Calculated properties

Q: What does r²SCAN give for Ba3Ca2Mg7 in R-3m?
A: The reflectance (450 nm) is 58 %, the reflectance (550 nm) is 58 %, the reflectance (633 nm) is 60 % and the reflectance (650 nm) is 62 %.

Task: estimate the r²SCAN+rVV10 result for La4CSe2S in P2/m.
Answer: reflectance (450 nm) 19 %, reflectance (550 nm) 16 %, reflectance (633 nm) 22 % and reflectance (650 nm) 23 %

Q: What does r²SCAN give for La2RhIrIn4 in Amm2?
A: The reflectance (450 nm) is 51 %, the reflectance (550 nm) is 50 %, the reflectance (633 nm) is 51 % and the reflectance (650 nm) is 51 %.

Q: What does r²SCAN give for Y5Ru4Ag in P4/mmm?
A: The reflectance (450 nm) is 38 %, the reflectance (550 nm) is 48 %, the reflectance (633 nm) is 48 % and the reflectance (650 nm) is 49 %.

Q: What does r²SCAN give for ScCoCuIn in F-43m?
A: The reflectance (450 nm) is 43 %, the reflectance (550 nm) is 42 %, the reflectance (633 nm) is 49 % and the reflectance (650 nm) is 49 %.

Task: estimate the r²SCAN result for CaPd2Al in Pmmn.
Answer: reflectance (450 nm) 48 %, reflectance (550 nm) 61 %, reflectance (633 nm) 70 % and reflectance (650 nm) 72 %

Task: estimate the r²SCAN+rVV10 result for Ba3GeCl2 in Immm.
Answer: reflectance (450 nm) 25 %, reflectance (550 nm) 24 %, reflectance (633 nm) 25 % and reflectance (650 nm) 26 %

Q: What does r²SCAN give for V2Ni9Pt in P4/mmm?
A: The reflectance (450 nm) is 70 %, the reflectance (550 nm) is 71 %, the reflectance (633 nm) is 70 % and the reflectance (650 nm) is 70 %.

Task: estimate the r²SCAN result for La3Pt2Ga3 in Cmcm.
Answer: reflectance (450 nm) 40 %, reflectance (550 nm) 49 %, reflectance (633 nm) 61 % and reflectance (650 nm) 62 %

Task: estimate the r²SCAN result for La2Pd5Ga4 in Fmmm.
Answer: reflectance (450 nm) 42 %, reflectance (550 nm) 52 %, reflectance (633 nm) 56 % and reflectance (650 nm) 57 %

Task: estimate the r²SCAN result for Ti3AuC in P21/m.
Answer: reflectance (450 nm) 47 %, reflectance (550 nm) 50 %, reflectance (633 nm) 51 % and reflectance (650 nm) 51 %

Q: What does r²SCAN give for Y5Sn3P in P63/mcm?
A: The reflectance (450 nm) is 45 %, the reflectance (550 nm) is 47 %, the reflectance (633 nm) is 49 % and the reflectance (650 nm) is 48 %.

Q: What does r²SCAN give for Ru2GaAl in Fm-3m?
A: The reflectance (450 nm) is 39 %, the reflectance (550 nm) is 23 %, the reflectance (633 nm) is 47 % and the reflectance (650 nm) is 57 %.

Q: What does r²SCAN give for Y5Ag4Au in P4/mmm?
A: The reflectance (450 nm) is 32 %, the reflectance (550 nm) is 39 %, the reflectance (633 nm) is 52 % and the reflectance (650 nm) is 55 %.

Task: estimate the r²SCAN result for LiSmSn2 in Cmcm.
Answer: reflectance (450 nm) 49 %, reflectance (550 nm) 51 %, reflectance (633 nm) 54 % and reflectance (650 nm) 54 %

Q: What does r²SCAN give for TaNiB in P21/m?
A: The reflectance (450 nm) is 51 %, the reflectance (550 nm) is 53 %, the reflectance (633 nm) is 54 % and the reflectance (650 nm) is 54 %.

Q: What does r²SCAN give for CuNi2Se4 in Fd-3m?
A: The reflectance (450 nm) is 48 %, the reflectance (550 nm) is 51 %, the reflectance (633 nm) is 52 % and the reflectance (650 nm) is 52 %.

Q: What does r²SCAN+rVV10 give for Sr2NiGe in R3m?
A: The reflectance (450 nm) is 45 %, the reflectance (550 nm) is 36 %, the reflectance (633 nm) is 57 % and the reflectance (650 nm) is 60 %.

Q: What does r²SCAN give for LaAuGa2Al in Imm2?
A: The reflectance (450 nm) is 54 %, the reflectance (550 nm) is 58 %, the reflectance (633 nm) is 60 % and the reflectance (650 nm) is 59 %.

Q: What does r²SCAN give for Mg4RhBi in C2/c?
A: The reflectance (450 nm) is 53 %, the reflectance (550 nm) is 48 %, the reflectance (633 nm) is 51 % and the reflectance (650 nm) is 51 %.

Task: estimate the r²SCAN result for filled skutterudite ThPt4Ge12.
Answer: reflectance (450 nm) 55 %, reflectance (550 nm) 50 %, reflectance (633 nm) 53 % and reflectance (650 nm) 53 %

Task: estimate the r²SCAN result for YPdAs2 in P4/nmm.
Answer: reflectance (450 nm) 44 %, reflectance (550 nm) 43 %, reflectance (633 nm) 59 % and reflectance (650 nm) 61 %

Task: estimate the r²SCAN result for La3NiAg in C2/m.
Answer: reflectance (450 nm) 53 %, reflectance (550 nm) 57 %, reflectance (633 nm) 62 % and reflectance (650 nm) 62 %

Q: What does r²SCAN give for La3Rh2Cu2Ge4 in Immm?
A: The reflectance (450 nm) is 41 %, the reflectance (550 nm) is 43 %, the reflectance (633 nm) is 47 % and the reflectance (650 nm) is 47 %.

Q: What does r²SCAN give for Ca3Cu2Ga3 in Cmcm?
A: The reflectance (450 nm) is 55 %, the reflectance (550 nm) is 62 %, the reflectance (633 nm) is 61 % and the reflectance (650 nm) is 61 %.

Task: estimate the r²SCAN result for Rh2TaIn in I4/mmm.
Answer: reflectance (450 nm) 56 %, reflectance (550 nm) 54 %, reflectance (633 nm) 48 % and reflectance (650 nm) 48 %

Q: What does r²SCAN give for Mg4NiRh5 in P4/mmm?
A: The reflectance (450 nm) is 58 %, the reflectance (550 nm) is 60 %, the reflectance (633 nm) is 61 % and the reflectance (650 nm) is 61 %.

Q: What does r²SCAN give for La2PdPt3Ge4 in P-4m2?
A: The reflectance (450 nm) is 43 %, the reflectance (550 nm) is 42 %, the reflectance (633 nm) is 51 % and the reflectance (650 nm) is 53 %.

Task: estimate the r²SCAN result for Nb8Ge in Fmmm.
Answer: reflectance (450 nm) 53 %, reflectance (550 nm) 58 %, reflectance (633 nm) 64 % and reflectance (650 nm) 65 %

Q: What does r²SCAN give for Ba3Sr in P4/mmm?
A: The reflectance (450 nm) is 48 %, the reflectance (550 nm) is 52 %, the reflectance (633 nm) is 54 % and the reflectance (650 nm) is 55 %.

Q: What does r²SCAN+rVV10 give for CuAuTe2 in C2/m?
A: The reflectance (450 nm) is 44 %, the reflectance (550 nm) is 57 %, the reflectance (633 nm) is 57 % and the reflectance (650 nm) is 56 %.

Q: What does r²SCAN give for Rh3CuIn2 in P4/mmm?
A: The reflectance (450 nm) is 52 %, the reflectance (550 nm) is 56 %, the reflectance (633 nm) is 56 % and the reflectance (650 nm) is 56 %.